DFT results

At the r²SCAN + T-matrix and Boltzmann transport level, substitutional Au on the Si site in β-SiC (neutral charge state, spin moment 3 μB, defect density 1×10²⁰ cm⁻³) (remark: this method missed its lab check; leaves out scattering by the defect's spin or reorientation) shows an average mass-only phonon-defect scattering rate at 2 THz of 3.9 ns⁻¹, an average mass-only phonon-defect scattering rate at 3 THz of 54 ns⁻¹, an average mass-only phonon-defect scattering rate at 4 THz of 800 ns⁻¹, an average mass-only phonon-defect scattering rate at 6 THz of 130 ns⁻¹, an average mass-only phonon-defect scattering rate at 8 THz of 64 ns⁻¹ and an average mass-only phonon-defect scattering rate at 12 THz of 63 ns⁻¹.